## Al<sub>3</sub>Ga<sub>3</sub>N<sub>5</sub>P (space group No. 156), S-for-N substitution (site 3 of 5), 1/15 substitution
r2SCAN results
lattice constant a: 3.295 Å
lattice constant c: 16.26 Å
mean distance from the doped site to its 4 nearest neighbours: 2.322 Å
change in volume per atom: 4.151 %